Relaxed structures from a DFT study of acetylacetone (enol) adsorbed on fluorinated bixbyite Y2O3(111), with 9.3 F per nm²

They can include metastable forms and reference structures, such as a clean host or a free molecule. Learned potentials proposed many of the starting structures, and made any amorphous part.

A slab (C5F18H8O65Y48), relaxed in r2SCAN+rVV10 with the first 40 atoms held:
144
Lattice="14.9658 0 0 -7.4829 12.9608 0 0 0 29" pbc="T T F"
O -0.028 6.558 5
O -1.793 9.699 5
O 1.81 9.658 5.001
O 3.585 6.307 5.317
O -3.818 6.697 5.316
O 0.222 12.912 5.317
O 9.199 3.11 5.449
O 7.665 6.412 5.45
O 10.955 0.029 5.457
O 5.573 3.434 5.451
O 2.027 3.454 5.459
O 9.457 9.473 5.458
Y 7.277 2.026 5.811
Y 9.565 5.29 5.811
Y 5.596 5.64 5.811
Y -0.003 8.639 5.75
Y -1.866 5.791 5.893
Y 3.393 8.45 5.894
Y -1.538 11.675 5.894
Y 11.103 2.109 6.04
Y 3.754 2.286 6.041
Y 1.62 5.535 6.039
Y 7.582 8.562 6.041
Y -3.504 8.785 6.039
Y 1.873 11.597 6.039
Y 0.318 2.337 6.259
Y -5.621 11.512 6.259
Y 5.294 12.068 6.259
O 1.976 0.774 6.368
O 13.301 1.325 6.368
O 7.161 10.857 6.368
O 5.379 0.816 6.641
O 11.563 4.25 6.64
O 5.496 7.889 6.642
O -0.355 4.382 6.806
O 3.86 10.463 6.805
O -3.515 11.072 6.805
O -1.696 7.598 7.076
O 1.743 7.694 7.076
O -0.058 10.624 7.076
O 7.548 2.275 7.984
O 5.68 5.309 7.965
O 9.228 5.395 7.974
O 11.072 1.885 8.216
O 3.564 2.443 8.216
O 7.797 8.629 8.206
O -4.037 8.657 8.339
O 2.048 12.112 8.335
O 0.31 2.211 8.434
O 1.974 5.149 8.353
O -5.742 11.561 8.417
O 5.409 12.139 8.432
Y 11.038 4.182 8.829
Y 5.822 7.454 8.811
Y 2.05 0.859 8.858
Y 5.59 1.313 8.908
Y 13.188 1.343 8.901
Y 7.204 10.747 8.853
Y 0 4.37 9.007
Y -3.708 10.759 8.992
Y 3.687 10.801 9.013
Y 9.132 1.176 9.129
Y 7.482 4.314 9.14
Y 3.946 4.468 9.104
Y 9.366 7.302 9.112
Y 1.853 7.303 9.197
Y -2.101 7.708 9.186
Y 0.239 10.916 9.186
O 5.455 9.51 9.649
O -3.529 12.902 9.623
O 7.256 0.031 9.746
O -1.978 3.462 9.708
O -0.197 6.547 9.695
O 1.922 9.531 9.704
O -1.726 9.848 9.678
F -7.48 12.954 9.727
O 11.294 6.245 9.805
O 3.913 6.675 9.814
O 5.678 3.283 9.89
O 9.337 3.308 9.926
O 7.429 6.423 9.94
O 1.885 1.206 11.206
O 7.616 10.699 11.165
O 13.032 1.018 11.272
O 0.186 4.234 11.307
O 3.572 4.277 11.347
O -3.909 10.667 11.298
O 3.746 11.014 11.324
O 9.435 0.94 11.39
O 9.39 7.718 11.356
O 1.818 7.451 11.509
O -1.952 7.659 11.501
O 0.092 10.829 11.491
O 5.573 1.129 11.56
O 7.467 4.303 11.648
F 11.181 4.345 11.585
F 5.664 7.538 11.597
Y 3.747 -0.001 11.816
Y 5.606 9.786 11.801
Y -1.794 3.19 11.908
Y -0.079 6.477 11.932
Y -1.838 9.796 11.93
Y 0.023 0.006 11.977
Y 7.436 0.011 11.977
Y 5.555 3.234 12.04
Y 3.658 6.424 12.007
Y -3.747 6.579 12.007
Y 1.913 9.711 11.952
Y 9.276 3.142 12.051
Y 7.566 6.431 12.072
Y 9.33 9.746 12.248
Y 1.861 3.207 12.278
Y 11.256 0.007 12.448
F 11.202 2.303 12.896
F -1.856 5.333 12.928
F 3.819 8.688 12.894
F 5.784 11.675 12.907
F -0.011 8.642 13.027
F -2 11.825 12.987
F -5.601 11.956 13.004
O -0.045 2.195 13.144
F 5.484 5.452 13.072
F 9.429 5.516 13.085
F 7.435 8.663 13.091
F 7.594 2.047 13.155
F 3.671 2.155 13.184
F 1.887 5.338 13.226
F -3.835 8.647 13.227
F 1.934 11.8 13.216
O 14.641 0.304 14.377
H 13.674 0.063 14.48
O 12.085 0.428 14.533
C -0.266 1.728 14.491
H 1.851 1.624 14.872
C 12.26 1.594 15.131
C 13.439 2.274 15.09
C 0.962 2.086 15.31
H 10.183 2.076 15.283
H 1.087 3.173 15.344
H -1.438 3.203 15.64
C 11.084 2.113 15.9
H 0.86 1.724 16.333
H 11.239 3.131 16.258
H 10.903 1.46 16.758

A slab (C5F18H8O65Y48), relaxed in r2SCAN+rVV10 with the first 40 atoms held:
144
Lattice="14.9658 0 0 -7.4829 12.9608 0 0 0 29" pbc="T T F"
O -0.028 6.558 5
O -1.793 9.699 5
O 1.81 9.658 5.001
O 3.585 6.307 5.317
O -3.818 6.697 5.316
O 0.222 12.912 5.317
O 9.199 3.11 5.449
O 7.665 6.412 5.45
O 10.955 0.029 5.457
O 5.573 3.434 5.451
O 2.027 3.454 5.459
O 9.457 9.473 5.458
Y 7.277 2.026 5.811
Y 9.565 5.29 5.811
Y 5.596 5.64 5.811
Y -0.003 8.639 5.75
Y -1.866 5.791 5.893
Y 3.393 8.45 5.894
Y -1.538 11.675 5.894
Y 11.103 2.109 6.04
Y 3.754 2.286 6.041
Y 1.62 5.535 6.039
Y 7.582 8.562 6.041
Y -3.504 8.785 6.039
Y 1.873 11.597 6.039
Y 0.318 2.337 6.259
Y -5.621 11.512 6.259
Y 5.294 12.068 6.259
O 1.976 0.774 6.368
O 13.301 1.325 6.368
O 7.161 10.857 6.368
O 5.379 0.816 6.641
O 11.563 4.25 6.64
O 5.496 7.889 6.642
O -0.355 4.382 6.806
O 3.86 10.463 6.805
O -3.515 11.072 6.805
O -1.696 7.598 7.076
O 1.743 7.694 7.076
O -0.058 10.624 7.076
O 7.546 2.29 7.982
O 5.692 5.31 7.975
O 9.228 5.412 7.989
O 11.054 1.895 8.205
O 3.581 2.444 8.211
O 7.797 8.617 8.222
O 1.986 5.153 8.338
O 2.044 12.116 8.338
O 0.325 2.216 8.423
O -4.045 8.641 8.36
O -5.743 11.558 8.42
O 5.405 12.134 8.424
Y 2.068 0.863 8.845
Y 11.039 4.179 8.833
Y 5.827 7.447 8.831
Y 5.589 1.321 8.896
Y 13.179 1.358 8.856
Y 7.203 10.746 8.867
Y 0.011 4.377 8.998
Y -3.72 10.751 9.005
Y 3.687 10.787 8.991
Y 9.122 1.188 9.112
Y 3.942 4.467 9.117
Y 7.486 4.318 9.157
Y 1.855 7.304 9.19
Y 9.356 7.303 9.171
Y -2.103 7.696 9.19
Y 0.231 10.921 9.191
O -3.498 12.891 9.614
F -0.003 0.014 9.703
O -1.964 3.472 9.675
O -0.187 6.557 9.67
O 1.914 9.538 9.703
O 5.454 9.511 9.663
O -1.735 9.843 9.689
O 7.251 0.043 9.754
O 3.909 6.671 9.811
O 5.683 3.286 9.906
O 11.279 6.223 9.851
O 9.338 3.318 9.957
O 7.429 6.407 9.997
O 12.913 1.006 11.142
O 1.939 1.211 11.127
O 7.588 10.713 11.185
O 0.188 4.282 11.281
O -3.94 10.684 11.331
O 3.752 11.022 11.291
O 9.453 0.94 11.353
O 3.554 4.275 11.354
O 1.82 7.467 11.508
O -1.925 7.631 11.48
O 9.383 7.709 11.466
O 0.098 10.84 11.506
O 5.577 1.14 11.614
F 5.635 7.539 11.593
F 11.224 4.243 11.673
O 7.469 4.265 11.743
Y 3.735 0.01 11.811
Y 5.613 9.825 11.815
Y 0.012 0.125 11.918
Y -1.707 3.146 11.894
Y -0.064 6.464 11.924
Y 1.907 9.699 11.948
Y -1.852 9.775 11.935
Y 7.422 0.018 11.983
Y 5.499 3.251 12.048
Y 3.643 6.41 12.006
Y -3.716 6.549 12.025
Y 9.302 3.126 12.095
Y 7.548 6.414 12.141
Y 11.232 0.012 12.253
Y 1.76 3.141 12.312
Y 9.3 9.788 12.331
O -0.078 2.051 12.906
F 3.812 8.731 12.91
F -1.833 5.316 12.953
F -0.013 8.654 13.046
F 7.274 8.721 13.036
F -2.002 11.808 13.011
F 5.745 11.877 13.012
F -5.677 12.073 13.006
F 9.479 5.436 13.103
F 5.462 5.457 13.098
F 7.715 1.956 13.231
F 3.62 2.142 13.2
F 11.261 2.134 13.157
F 1.85 5.342 13.219
F -3.65 8.643 13.179
F 2.018 11.818 13.239
H 8.165 8.137 14.692
O 9.196 9.47 14.705
O 8.073 7.179 14.967
H -3.702 10.843 15.127
H 9.082 4.81 15.468
C -4.864 9.092 15.497
C 9.076 6.888 15.781
C -3.746 10.021 15.838
H -2.793 9.491 15.86
C 10.056 7.799 16.089
C 9.034 5.505 16.308
H 8.082 5.334 16.816
H -4.124 7.501 16.767
H -3.918 10.432 16.838
H 9.857 5.311 16.991

A slab (C5F18H8O65Y48), relaxed in r2SCAN+rVV10 with the first 40 atoms held:
144
Lattice="14.9658 0 0 -7.4829 12.9608 0 0 0 29" pbc="T T F"
O -0.028 6.558 5
O -1.793 9.699 5
O 1.81 9.658 5.001
O 3.585 6.307 5.317
O -3.818 6.697 5.316
O 0.222 12.912 5.317
O 9.199 3.11 5.449
O 7.665 6.412 5.45
O 10.955 0.029 5.457
O 5.573 3.434 5.451
O 2.027 3.454 5.459
O 9.457 9.473 5.458
Y 7.277 2.026 5.811
Y 9.565 5.29 5.811
Y 5.596 5.64 5.811
Y -0.003 8.639 5.75
Y -1.866 5.791 5.893
Y 3.393 8.45 5.894
Y -1.538 11.675 5.894
Y 11.103 2.109 6.04
Y 3.754 2.286 6.041
Y 1.62 5.535 6.039
Y 7.582 8.562 6.041
Y -3.504 8.785 6.039
Y 1.873 11.597 6.039
Y 0.318 2.337 6.259
Y -5.621 11.512 6.259
Y 5.294 12.068 6.259
O 1.976 0.774 6.368
O 13.301 1.325 6.368
O 7.161 10.857 6.368
O 5.379 0.816 6.641
O 11.563 4.25 6.64
O 5.496 7.889 6.642
O -0.355 4.382 6.806
O 3.86 10.463 6.805
O -3.515 11.072 6.805
O -1.696 7.598 7.076
O 1.743 7.694 7.076
O -0.058 10.624 7.076
O 7.545 2.288 7.982
O 5.69 5.309 7.974
O 9.227 5.412 7.989
O 11.053 1.894 8.205
O 3.581 2.442 8.212
O 7.796 8.616 8.222
O 1.986 5.152 8.337
O 2.043 12.115 8.338
O 0.326 2.215 8.424
O -4.047 8.639 8.36
O -5.744 11.558 8.42
O 5.405 12.133 8.424
Y 2.068 0.861 8.847
Y 11.039 4.178 8.833
Y 5.827 7.446 8.831
Y 5.588 1.318 8.896
Y 13.179 1.357 8.855
Y 7.204 10.745 8.868
Y 0.011 4.375 8.998
Y -3.722 10.749 9.007
Y 3.686 10.787 8.99
Y 9.121 1.187 9.111
Y 3.941 4.465 9.116
Y 7.484 4.316 9.154
Y 1.855 7.303 9.19
Y 9.353 7.301 9.173
Y -2.104 7.695 9.19
Y 0.23 10.921 9.191
O -3.498 12.888 9.618
F -0.003 0.014 9.703
O -1.964 3.471 9.673
O -0.187 6.555 9.669
O 1.913 9.537 9.702
O 5.453 9.509 9.661
O -1.737 9.841 9.689
O 7.251 0.042 9.756
O 3.909 6.669 9.811
O 5.682 3.283 9.906
O 11.277 6.223 9.851
O 9.335 3.317 9.957
O 7.426 6.403 9.996
O 12.914 1.003 11.141
O 1.939 1.202 11.133
O 7.591 10.712 11.183
O 0.188 4.279 11.281
O -3.945 10.679 11.334
O 3.748 11.022 11.29
O 9.453 0.938 11.352
O 3.55 4.272 11.352
O 1.818 7.465 11.508
O -1.924 7.627 11.477
O 9.378 7.706 11.474
O 0.098 10.838 11.506
O 5.576 1.136 11.621
F 5.634 7.536 11.597
F 11.227 4.238 11.666
O 7.465 4.26 11.749
Y 3.735 0.002 11.816
Y 5.611 9.826 11.812
Y 0.012 0.119 11.919
Y -1.707 3.142 11.893
Y -0.065 6.461 11.923
Y 1.907 9.697 11.947
Y -1.852 9.771 11.935
Y 7.424 0.015 11.985
Y 5.493 3.247 12.047
Y 3.641 6.407 12.005
Y -3.715 6.544 12.024
Y 9.303 3.124 12.093
Y 7.542 6.406 12.143
Y 11.232 0.011 12.253
Y 1.758 3.137 12.312
Y 9.299 9.779 12.343
O -0.078 2.047 12.906
F 3.81 8.731 12.909
F -1.834 5.313 12.953
F -0.015 8.651 13.046
F 7.262 8.744 13.03
F -2.002 11.802 13.012
F 5.743 11.875 13.011
F -5.683 12.055 13.022
F 5.453 5.449 13.097
F 9.482 5.425 13.091
F 7.725 1.95 13.239
F 3.618 2.143 13.203
F 11.262 2.133 13.156
F 1.848 5.339 13.219
F -3.641 8.637 13.176
F 2.016 11.818 13.238
H 8.089 8.05 14.636
O 9.196 9.317 14.723
O 7.937 7.085 14.863
H 8.603 4.637 15.314
H -3.651 10.56 15.277
C -4.9 8.847 15.505
C 8.91 6.692 15.675
H -2.818 9.113 15.911
C -3.742 9.691 15.924
C 9.942 7.524 16.024
C 8.75 5.304 16.164
H 9.611 4.981 16.742
H 10.7 7.149 16.697
H 7.851 5.242 16.782
H -3.904 10.03 16.952

A slab (C5F18H8O65Y48), relaxed in r2SCAN+rVV10 with the first 40 atoms held:
144
Lattice="14.9658 0 0 -7.4829 12.9608 0 0 0 29" pbc="T T F"
O -0.028 6.558 5
O -1.793 9.699 5
O 1.81 9.658 5.001
O 3.585 6.307 5.317
O -3.818 6.697 5.316
O 0.222 12.912 5.317
O 9.199 3.11 5.449
O 7.665 6.412 5.45
O 10.955 0.029 5.457
O 5.573 3.434 5.451
O 2.027 3.454 5.459
O 9.457 9.473 5.458
Y 7.277 2.026 5.811
Y 9.565 5.29 5.811
Y 5.596 5.64 5.811
Y -0.003 8.639 5.75
Y -1.866 5.791 5.893
Y 3.393 8.45 5.894
Y -1.538 11.675 5.894
Y 11.103 2.109 6.04
Y 3.754 2.286 6.041
Y 1.62 5.535 6.039
Y 7.582 8.562 6.041
Y -3.504 8.785 6.039
Y 1.873 11.597 6.039
Y 0.318 2.337 6.259
Y -5.621 11.512 6.259
Y 5.294 12.068 6.259
O 1.976 0.774 6.368
O 13.301 1.325 6.368
O 7.161 10.857 6.368
O 5.379 0.816 6.641
O 11.563 4.25 6.64
O 5.496 7.889 6.642
O -0.355 4.382 6.806
O 3.86 10.463 6.805
O -3.515 11.072 6.805
O -1.696 7.598 7.076
O 1.743 7.694 7.076
O -0.058 10.624 7.076
O 7.545 2.289 7.982
O 5.691 5.309 7.974
O 9.227 5.412 7.989
O 11.053 1.894 8.205
O 3.581 2.442 8.212
O 7.796 8.616 8.222
O 1.987 5.152 8.337
O 2.043 12.115 8.338
O 0.326 2.215 8.424
O -4.046 8.64 8.36
O -5.743 11.558 8.42
O 5.405 12.133 8.424
Y 2.068 0.861 8.847
Y 11.039 4.178 8.833
Y 5.827 7.446 8.831
Y 5.589 1.319 8.896
Y 13.179 1.357 8.855
Y 7.204 10.746 8.867
Y 0.011 4.375 8.998
Y -3.722 10.75 9.006
Y 3.687 10.787 8.99
Y 9.121 1.187 9.111
Y 3.941 4.466 9.117
Y 7.484 4.317 9.155
Y 1.855 7.303 9.19
Y 9.354 7.302 9.172
Y -2.104 7.695 9.189
Y 0.23 10.921 9.191
O -3.497 12.889 9.617
F -0.003 0.014 9.703
O -1.963 3.471 9.673
O -0.186 6.555 9.669
O 1.914 9.537 9.702
O 5.454 9.509 9.662
O -1.736 9.842 9.689
O 7.251 0.043 9.755
O 3.909 6.669 9.811
O 5.683 3.283 9.906
O 11.278 6.223 9.85
O 9.336 3.317 9.956
O 7.427 6.404 9.996
O 12.914 1.004 11.141
O 1.94 1.205 11.131
O 7.59 10.712 11.183
O 0.188 4.28 11.281
O -3.943 10.68 11.332
O 3.749 11.022 11.29
O 9.454 0.938 11.352
O 3.551 4.272 11.353
O 1.819 7.466 11.508
O -1.923 7.628 11.477
O 9.38 7.706 11.472
O 0.098 10.838 11.506
O 5.577 1.137 11.62
F 5.635 7.536 11.595
F 11.227 4.239 11.666
O 7.466 4.261 11.748
Y 3.735 0.004 11.815
Y 5.612 9.825 11.813
Y 0.012 0.121 11.918
Y -1.707 3.143 11.893
Y -0.064 6.461 11.923
Y 1.907 9.698 11.947
Y -1.851 9.772 11.935
Y 7.424 0.016 11.985
Y 5.495 3.248 12.048
Y 3.642 6.408 12.005
Y -3.715 6.545 12.024
Y 9.303 3.124 12.093
Y 7.544 6.408 12.143
Y 11.232 0.011 12.253
Y 1.759 3.138 12.312
Y 9.299 9.782 12.338
O -0.078 2.048 12.906
F 3.811 8.73 12.909
F -1.833 5.314 12.953
F -0.014 8.652 13.045
F 7.265 8.736 13.031
F -2.003 11.802 13.012
F 5.744 11.875 13.011
F -5.681 12.06 13.017
F 9.483 5.426 13.093
F 5.456 5.452 13.098
F 7.725 1.951 13.237
F 3.619 2.143 13.203
F 11.262 2.134 13.156
F 1.849 5.34 13.219
F -3.642 8.638 13.175
F 2.017 11.819 13.238
H 8.118 8.076 14.653
O 9.2 9.366 14.715
O 7.987 7.112 14.892
H -3.641 10.635 15.201
H 8.76 4.682 15.35
C -4.88 8.924 15.495
C 8.975 6.749 15.698
H -2.809 9.235 15.937
C -3.739 9.8 15.893
C 9.993 7.607 16.032
C 8.856 5.361 16.199
H 10.764 7.255 16.701
H 9.714 5.076 16.802
H 7.944 5.267 16.792
H -3.934 10.198 16.893

A slab (C5F18H8O65Y48), relaxed in r2SCAN+rVV10 with the first 40 atoms held:
144
Lattice="14.9658 0 0 -7.4829 12.9608 0 0 0 29" pbc="T T F"
O -0.028 6.558 5
O -1.793 9.699 5
O 1.81 9.658 5.001
O 3.585 6.307 5.317
O -3.818 6.697 5.316
O 0.222 12.912 5.317
O 9.199 3.11 5.449
O 7.665 6.412 5.45
O 10.955 0.029 5.457
O 5.573 3.434 5.451
O 2.027 3.454 5.459
O 9.457 9.473 5.458
Y 7.277 2.026 5.811
Y 9.565 5.29 5.811
Y 5.596 5.64 5.811
Y -0.003 8.639 5.75
Y -1.866 5.791 5.893
Y 3.393 8.45 5.894
Y -1.538 11.675 5.894
Y 11.103 2.109 6.04
Y 3.754 2.286 6.041
Y 1.62 5.535 6.039
Y 7.582 8.562 6.041
Y -3.504 8.785 6.039
Y 1.873 11.597 6.039
Y 0.318 2.337 6.259
Y -5.621 11.512 6.259
Y 5.294 12.068 6.259
O 1.976 0.774 6.368
O 13.301 1.325 6.368
O 7.161 10.857 6.368
O 5.379 0.816 6.641
O 11.563 4.25 6.64
O 5.496 7.889 6.642
O -0.355 4.382 6.806
O 3.86 10.463 6.805
O -3.515 11.072 6.805
O -1.696 7.598 7.076
O 1.743 7.694 7.076
O -0.058 10.624 7.076
O 7.543 2.294 7.983
O 5.671 5.306 7.971
O 9.228 5.393 7.979
O 11.062 1.895 8.207
O 3.573 2.449 8.216
O 7.796 8.615 8.206
O 2.053 12.12 8.328
O 0.312 2.217 8.432
O 1.97 5.149 8.365
O -4.036 8.644 8.351
O -5.745 11.547 8.418
O 5.397 12.139 8.423
Y 11.048 4.177 8.833
Y 5.819 7.442 8.817
Y 7.193 10.73 8.825
Y 2.063 0.869 8.851
Y 5.585 1.325 8.913
Y 13.172 1.37 8.881
Y 0.002 4.354 9.045
Y -3.712 10.759 8.992
Y 3.689 10.784 8.986
Y 9.123 1.188 9.1
Y 3.932 4.465 9.137
Y 9.363 7.295 9.124
Y 7.488 4.314 9.15
Y 1.847 7.302 9.193
Y -2.102 7.703 9.195
Y 0.239 10.922 9.179
O -3.519 12.897 9.606
O 7.256 0.037 9.724
O -1.98 3.478 9.729
O -0.197 6.535 9.712
O 1.919 9.546 9.685
O 5.458 9.505 9.658
O -1.726 9.859 9.675
F 7.474 12.952 9.651
O 11.288 6.218 9.841
O 3.913 6.672 9.816
O 5.679 3.304 9.904
O 9.349 3.311 9.957
O 7.422 6.409 9.959
O 12.953 1.009 11.182
O 1.898 1.181 11.165
O 7.585 10.698 11.155
O 9.437 0.922 11.342
O -3.925 10.687 11.312
O 3.772 11.009 11.283
O 0.171 4.213 11.402
O 3.556 4.271 11.405
O 9.375 7.728 11.359
O 5.576 1.142 11.51
O 1.827 7.51 11.473
O -1.964 7.706 11.486
O 0.105 10.849 11.495
F 5.671 7.575 11.608
O 7.485 4.281 11.705
F 11.195 4.25 11.749
Y 3.735 0.028 11.808
Y 5.614 9.815 11.815
Y -7.448 12.939 11.833
Y 7.404 0.024 11.948
Y -0.059 6.498 11.95
Y 1.914 9.707 11.939
Y -1.839 9.816 11.923
Y -1.748 3.166 12.012
Y 5.531 3.241 12.046
Y 3.651 6.442 12.004
Y -3.737 6.58 12.016
Y 9.288 3.109 12.091
Y 7.56 6.425 12.09
Y 11.229 0 12.251
Y 9.327 9.741 12.252
Y 1.829 3.189 12.472
F -1.885 5.466 12.843
F 3.824 8.729 12.908
O -0.043 1.813 13.015
F -0.003 8.664 13.027
F 5.761 11.834 12.998
F -1.989 11.858 12.976
F -5.707 11.955 13.021
F 11.154 2.077 13.139
F 5.494 5.485 13.072
F 9.431 5.558 13.114
F 7.425 8.703 13.114
F 7.617 1.987 13.168
F 3.709 2.064 13.151
F 1.88 5.526 13.15
F -3.856 8.653 13.24
F 2.049 11.793 13.234
H -0.218 2.143 13.913
O -1.523 3.369 14.385
O 1.322 3.388 14.676
H 11.54 4.96 15.034
C -1.451 4.207 15.328
C 1.044 4.227 15.586
H 2.849 5.332 15.648
C -0.253 4.646 15.921
C 12.209 4.733 15.866
H 11.729 3.94 16.447
C 2.21 4.791 16.35
H -2.637 5.608 16.502
H -0.341 5.358 16.73
H 2.802 3.967 16.754
H 1.913 5.459 17.156

A slab (C5F18H8O65Y48), relaxed in r2SCAN+rVV10 with the first 40 atoms held:
144
Lattice="14.9658 0 0 -7.4829 12.9608 0 0 0 29" pbc="T T F"
O -0.028 6.558 5
O -1.793 9.699 5
O 1.81 9.658 5.001
O 3.585 6.307 5.317
O -3.818 6.697 5.316
O 0.222 12.912 5.317
O 9.199 3.11 5.449
O 7.665 6.412 5.45
O 10.955 0.029 5.457
O 5.573 3.434 5.451
O 2.027 3.454 5.459
O 9.457 9.473 5.458
Y 7.277 2.026 5.811
Y 9.565 5.29 5.811
Y 5.596 5.64 5.811
Y -0.003 8.639 5.75
Y -1.866 5.791 5.893
Y 3.393 8.45 5.894
Y -1.538 11.675 5.894
Y 11.103 2.109 6.04
Y 3.754 2.286 6.041
Y 1.62 5.535 6.039
Y 7.582 8.562 6.041
Y -3.504 8.785 6.039
Y 1.873 11.597 6.039
Y 0.318 2.337 6.259
Y -5.621 11.512 6.259
Y 5.294 12.068 6.259
O 1.976 0.774 6.368
O 13.301 1.325 6.368
O 7.161 10.857 6.368
O 5.379 0.816 6.641
O 11.563 4.25 6.64
O 5.496 7.889 6.642
O -0.355 4.382 6.806
O 3.86 10.463 6.805
O -3.515 11.072 6.805
O -1.696 7.598 7.076
O 1.743 7.694 7.076
O -0.058 10.624 7.076
O 7.543 2.28 7.98
O 5.691 5.304 7.97
O 9.234 5.382 7.977
O 11.051 1.89 8.21
O 3.567 2.439 8.21
O 7.804 8.62 8.208
O 1.982 5.157 8.336
O 2.019 12.135 8.344
O 0.323 2.201 8.427
O -4.024 8.644 8.356
O -5.734 11.552 8.425
O 5.396 12.142 8.415
Y 13.179 1.355 8.849
Y 11.04 4.176 8.822
Y 5.82 7.448 8.825
Y 7.193 10.735 8.827
Y 2.068 0.863 8.882
Y 5.557 1.338 8.87
Y 0.051 4.343 9.041
Y -3.704 10.757 8.999
Y 3.676 10.794 8.983
Y 9.11 1.198 9.132
Y 3.937 4.466 9.115
Y 9.371 7.285 9.113
Y 7.476 4.303 9.162
Y 1.845 7.311 9.191
Y -2.088 7.683 9.199
Y 0.222 10.954 9.2
O 5.442 9.526 9.629
O -3.501 12.898 9.648
O -1.959 3.476 9.684
O -0.187 6.508 9.716
O 1.894 9.564 9.688
O -1.714 9.836 9.696
F 7.482 12.95 9.675
O 7.192 0.091 9.809
O 11.302 6.212 9.831
O 3.906 6.69 9.791
O 5.679 3.266 9.918
O 7.433 6.402 9.942
O 9.349 3.307 9.96
O 12.961 1.003 11.14
O 7.566 10.695 11.139
O 1.887 1.176 11.21
O 3.51 4.303 11.295
O 9.394 7.688 11.349
O -3.934 10.645 11.317
O 3.767 11.033 11.268
O 9.433 0.932 11.384
O 0.209 4.173 11.399
O 1.817 7.51 11.473
O -1.939 7.639 11.519
F 5.684 7.613 11.515
O 0.107 10.882 11.517
O 7.506 4.287 11.699
F 11.211 4.254 11.672
Y 5.602 9.826 11.792
Y 0.02 0.005 11.87
O 5.421 1.188 11.852
Y -1.748 3.171 11.866
Y 1.909 9.718 11.944
Y -1.816 9.772 11.932
Y -3.816 12.892 11.88
Y 7.338 0.062 12.006
Y -0.03 6.438 11.96
Y 3.643 6.431 11.989
Y -3.729 6.551 12.021
Y 9.3 3.131 12.102
Y 5.525 3.341 12.112
Y 7.563 6.436 12.073
Y 9.302 9.698 12.23
Y 11.232 0.009 12.256
Y 1.946 3.193 12.568
F -1.851 5.306 12.931
F 3.831 8.732 12.88
F 5.564 5.614 12.993
F 0.002 8.67 13.029
F -5.82 11.818 13.041
F -1.99 11.763 12.999
F 5.75 11.844 12.999
O -0.287 1.874 13.107
F 11.285 2.143 13.126
F 1.86 5.517 13.147
F 9.45 5.516 13.1
F 7.42 8.672 13.098
F 7.696 1.997 13.217
F -3.864 8.619 13.236
F 2.111 11.767 13.275
F 3.959 3.417 13.66
O 2.753 1.18 13.783
H -0.046 2.097 14.015
O 1.183 3.364 14.742
H 4.863 0.062 15.018
C 2.973 1.037 15.033
H -3.993 11.928 14.996
C -3.618 12.858 15.431
C 1.617 2.962 15.863
C 2.457 1.855 16.043
H -3.543 12.742 16.51
H 1.536 4.767 16.966
H 2.737 1.609 17.057
C 1.164 3.744 17.063
H 0.074 3.804 17.065
H 1.511 3.321 18.003
